DFT results

Formula & Symmetry & Case & Method & Remark & Result \\
\hline
β-Si3N4 & - & arsenic dopant on a silicon site, net spin 1 μB at charge -2 and 0 μB at charge -3 & r²SCAN & it has rearranged away from the named sites; one charge is never the lowest (negative U); such barriers missed their lab check, and real ones can be far lower & classical e⁻ capture barrier (CCD curve crossing, q_initial = -2) 0.02 eV; Marcus activation energy for electron capture by the defect in charge state -2 0.02 eV; Marcus barrier for hole capture in charge state -3 2.05 eV \\
monoclinic HfO2 & - & mercury dopant on a hafnium site, net spin 1 μB at charge -1 and 0 μB at charge -2 & r²SCAN & the host also self-traps holes; from an extrapolated curve; such barriers missed their lab check, and real ones can be far lower & height of the crossing point above the initial-state minimum in the configuration coordinate diagram, hole capture at q = -2 0.04 eV \\
3C-SiC & F-43m & Ni on Si's site, net spin 0 μB at charge +2 and 1 μB at charge +1 & HISS & such barriers missed their lab check, and real ones can be far lower & height of the crossing point above the initial-state minimum in the configuration coordinate diagram, hole capture at q = +1 0.03 eV; Marcus barrier for hole capture in charge state +1 0.04 eV \\
wurtzite GaN & P63mc & vacancy-tin pair (Va_N–Sn_Ga), net spin 0 μB at charge +2 and 1 μB at charge +1 & DD-r2SCAN & from an extrapolated curve; such barriers missed their lab check, and real ones can be far lower & classical e⁻ capture barrier (CCD curve crossing, q_initial = +2) 0.06 eV \\
diamond cubic Si & Fd-3m & Al on Si's site next to Au on Si's site, net spin 1 μB at charge -1 and 0 μB at charge -2 & HSE & such barriers missed their lab check, and real ones can be far lower & classical e⁻ capture barrier (CCD curve crossing, q_initial = -1) 0.00 eV; Marcus activation energy for electron capture by the defect in charge state -1 0.00 eV; Marcus barrier for hole capture in charge state -2 1.38 eV \\